Compound	Space group	Case	Method	Result
GeSi2N4	#9	(001)-plane biaxial strain: -2%	PBEsol	distance from Ge to its farthest first-shell neighbor 1.839 angstrom; ε_⊥ (normal to the (001) plane) 1.281 %
NbMoSe2Te2	#6	-	PBE+D3(BJ)	theoretical density 7.287 g cm⁻³; average nearest-neighbor distance 2.624 angstrom; lattice constant a 6.330 angstrom; cell parameter along the b axis 3.350 angstrom; lattice constant c 13.11 angstrom; interaxial angle β in the conventional cell 99.33 degrees